DFT results

Crystal & Symmetry & Case & Method & Result & experiment \\
\hline
Sn₂Ni₂U & I4/mmm & - & r²SCAN & maximum local moment m_max 2.69 μ_B; magnetization 0.00 T; magnitude of the spin polarisation P at the Fermi energy 0.00 %; energy change from FM to the most stable non-FM ordering -207 meV per magnetic atom & - \\
BaCa₂As₂O₈ & R-3 & - & QSGW & minimum direct band gap (QSGW) 8.62 eV & - \\
TiGe2O6 & C2/c & (110) surface & r²SCAN & E_surf 0.64 J m⁻² & - \\
CdAg₂SiTe₃S & P1 & - & r2SCAN with independent particles and HSE06's gap & spread of the absorption onset energy E_onset between polarisations 0.31 eV; IPA optical dielectric constant 7.80; maximum theoretical power conversion efficiency (PCE) of a solar absorber layer 500 nm thick 22.7 %; optical absorption coefficient α at 589 nm 2.18 per μm & - \\
IrLa₅Se₄ & I4/mmm & - & r²SCAN & width of the photon-energy interval showing hyperbolic behaviour 0.00 eV; CIELAB chroma 3; L* colour parameter 57; a* (CIE 1976 L*a*b*) -3; CIE 1976 colour parameter b* -1; lowest plasma energy ħω_p over all polarisations 2.24 eV & - \\
Ni₈Fe₂Ge & C2/m & (3 1 -1) slab & r²SCAN & workfunction 4.41 eV & - \\
Al₂CuAgS₄ & I-4 & - & r²SCAN & crystallographic density Dx 3.72 g/cm^3; energy above the convex hull of competing phases 15 meV per atom; cohesive energy Ec 4.15 eV/atom & - \\
Mg2CdTe3 & Cc & - & perturbation theory (r2SCAN) & optical dielectric constant (AMSET input) 5.6 & - \\
V₆Ag₁₁O₂₆ & P-1 & temperature: 300, mass of: Ag, mass: 63.5 & Boltzmann equation in r2SCAN+U, with Ag's mass set to 63.5 & average frequency-normalised phonon broadening at room temperature from Boltzmann transport in r2SCAN+U with a modified mass for one element 4.04 %; relative coherence contribution to the lattice thermal conductivity at room temperature (BTE, r2SCAN+U, mass of one element modified) 37.50 %; relative contribution of four-phonon processes to the scattering of heat-carrying modes at room temperature, from the r²SCAN+U Boltzmann transport equation with the atomic mass of one element modified 12.6 %; phonon MFP at 50% κL accumulation at room temperature from the r2SCAN+U BTE with the atomic mass of one element modified 17.7 nm & - \\
AlScB₃ & R-3m & - & r²SCAN & crystallographic density Dx 3.39 g/cm^3; energy above the convex hull of competing phases 70 meV per atom; cohesive energy Ec 5.78 eV/atom; N(EF) 0.21 per eV per atom & - \\
BeGeN₂ & Pna2₁ & - & phonons at Γ and the response to a field (r2SCAN) & low-frequency dielectric constant used as input to AMSET 9.1; effective polar-optical-phonon (POP) energy 106 meV & - \\
Ba2Mn(OH)6 & P21/c & - & r2SCAN+U, with HSE06's ε∞ & frequency of the highest optical mode at the Γ point (LO–TO splitting included) 3724 cm^-1; Δn(0) 0.86 & - \\
AgLa₃O & Cmcm & (1 3 0) slab & r2SCAN+rVV10 & workfunction 2.81 eV & - \\
InMg₂CuS₄ & I-42m & - & HSE06+D3 & calculated VBM–CBM gap 2.61 eV & - \\
InAuDy & P-62m & - & Meep, on r2SCAN & WGP ER (λ = 193 nm) 14.3 dB; transmission of the wire grid at 193 nm 26 % & - \\
NiTeO₄ & I4₁md & - & r2SCAN+U & G 77 GPa; tensile modulus 201 GPa & - \\
HfSiO4 & I41/amd & - & r²SCAN & crystallographic density Dx 6.95 g/cm^3; energy above the convex hull of competing phases -40 meV per atom; cohesive energy Ec 7.18 eV/atom & density 7 g/cm³ (tetragonal, 298 K) \\
V₆Ca₁₀O₂₅ & P-6 & - & Boltzmann equation in the hybrid HSE06 & fractional contribution of the wave-like channel to κph at room temperature (BTE, HSE06 force constants) 58.15 %; lattice thermal conductivity anisotropy κ_max/κ_min at room temperature (HSE06) 1.2; κL along the lowest-κL direction (HSE06, 300 K) 1.10 W/mK; mean phonon Γ/ω (HSE06, 300 K) 7.4 %; HSE06-BTE ⟨κl⟩ at room temperature 1.17 W/mK & - \\
NaBC & P6₃/mmc & - & first-order quasi-harmonic phonons in HSE06 (with r2SCAN's k-mesh correction) & HSE06 volume at room temperature including vibrational effects 9.60 Å³/atom; fraction of the positive contribution to thermal expansion canceled by modes with negative Grüneisen parameters at room temperature (HSE06) 0.00 % & - \\
ordered Mg₀.₅Hg₀.₅Te & I-42d & temperature: 300, mass of: Hg, mass: 65.4 & Boltzmann equation in r2SCAN, with Hg's mass set to 65.4 & average lattice thermal conductivity at room temperature (BTE, r2SCAN) with the atomic mass of one element changed 1.80 W/mK; largest principal value of the r2SCAN BTE lattice thermal conductivity tensor at room temperature with the mass of one element artificially altered 1.83 W/mK; minimum over directions of the lattice thermal conductivity κl at room temperature from r2SCAN Boltzmann transport with mass substitution on one element 1.75 W/mK; r2SCAN-BTE phonon thermal conductivity anisotropy factor (highest/lowest direction) at room temperature after changing the atomic mass of one element 1.05; isotopically pure average lattice thermal conductivity at room temperature (r2SCAN, BTE, one element's mass changed) 1.82 W/mK; average phonon linewidth-to-frequency ratio at room temperature from the r2SCAN Boltzmann transport equation with the mass of one element modified 2.91 % & - \\
MnCaPF & P4/nmm & (1 1 3) slab & r²SCAN & E_surf 1.26 J m⁻² & - \\
Mg₂Cu₃O₅ & Cmmm & - & r2SCAN+U & maximum local moment m_max 0.57 μ_B; magnetization 0.00 T; energy change from FM to the most stable non-FM ordering -142 meV per magnetic atom & - \\
SrZrTeO6 & P312 & - & HSE06 & calculated VBM–CBM gap 4.54 eV & - \\
RhNi₄ & I4/m & - & r²SCAN & calculated VBM–CBM gap 0.00 eV & - \\
Ag₃LiO₄ & Cmmm & (0 0 1) slab & r²SCAN & workfunction 4.32 eV & - \\
W₈Ti & I4/mmm & - & r²SCAN & a* minus b* in the CIE L*a*b* colour space 0.7 & - \\
Cs2S3 & Cmc21 & - & r2SCAN+rVV10 & formation energy from the elements -1.02 eV/atom & - \\
BeY₂CaO₅ & Pna2₁ & - & r²SCAN & crystallographic density Dx 5.08 g/cm^3; energy above the convex hull of competing phases 27 meV per atom; cohesive energy Ec 6.65 eV/atom & - \\
Sr2SeS & R-3m & - & phonons at Γ and the response to a field (r2SCAN+rVV10) & low-frequency dielectric constant used as input to AMSET 10.2; effective polar-optical-phonon (POP) energy 31 meV & - \\
CsTeSe₃ & P2₁/c & - & r2SCAN+rVV10 & crystallographic density Dx 4.92 g/cm^3; energy above the convex hull of competing phases -19 meV per atom; cohesive energy Ec 2.85 eV/atom & - \\
PdSbAs & Pmn2₁ & - & r2SCAN+rVV10 & G 40 GPa; tensile modulus 107 GPa & - \\
CuAu-ordered In₀.₅Ga₀.₅Sb & - & (1 0 0) slab & r²SCAN & E_surf 0.48 J m⁻² & - \\